{"formula": "GdLaSi₄", "sg": "I-4m2", "xc": "MACE-MPA-0 (machine-learned potential)", "formation energy [eV per atom]": -0.6}
{"formula": "WS", "sg": "P-6m2", "xc": "MS2", "formation energy [eV per atom]": 0.2}
{"formula": "GeZr₃O₈", "sg": "C222", "xc": "r2SCAN", "formation energy [eV per atom]": -3.2}
{"formula": "A15 Mo3Si", "sg": "Pm-3n", "xc": "BLYP", "formation energy [eV per atom]": -0.2, "measured": "formation enthalpy -116.3 kJ/mol (cubic, 298 K)"}
{"formula": "LaLuO₃", "sg": "P3m1", "xc": "PBE+D3(BJ)", "formation energy [eV per atom]": -3.4}
{"formula": "ordered CdSe₀.₅Te₀.₅", "sg": "P-4m2", "xc": "rSCAN", "remark": "doubtful: it includes the strain energy of another functional's geometry", "formation energy [eV per atom]": -0.6}
{"formula": "WSi₂", "sg": "Fm-3m", "xc": "PBE", "formation energy [eV per atom]": 0.5, "measured": "WSi2 (I4/mmm): formation enthalpy -92.885 kJ/mol"}
{"formula": "SrCaRu₂O₆", "sg": "Imm2", "xc": "AM05", "remark": "doubtful: it includes the strain energy of another functional's geometry", "formation energy [eV per atom]": -1.8}
{"formula": "GaAl3N4", "sg": "Pm", "xc": "PBE", "remark": "doubtful: it includes the strain energy of another functional's geometry", "formation energy [eV per atom]": -1.1}
{"formula": "WMoO6", "sg": "P4/nmm", "case": "P4/nmm order with 33% unlike pairs", "xc": "PBEsol", "formation energy [eV per atom]": -2.1}
{"formula": "Mg₂CdZn₂O₅", "sg": "Imm2", "xc": "r2SCAN+D3(BJ)-ATM", "formation energy [eV per atom]": -2.0}
{"formula": "Fe₅Co₆Pt", "sg": "Pmmm", "xc": "LDA", "formation energy [eV per atom]": 0.0}